Computed values

WMoTeSe3 [P1] was studied in HSE06@PBE, where its calculated minimum direct band gap equals 1.534 eV.
Within GW (G0W0@PBE), InPS2Te2 [C2] (-2% biaxial strain in the (001) plane) is found to have a calculated minimum direct band gap of 0.923 eV.
SnSiO4 [Cmmm] (-0.8% biaxial strain in the (100) plane) was studied in DFT (LDA), where its calculated minimum direct band gap equals 2.540 eV.
Within HSE06@PBE, monoclinic InGa5N6 [Cm, no. 8] (biaxially strained by -2% in the (001) plane) is found to have a calculated minimum direct band gap of 2.309 eV.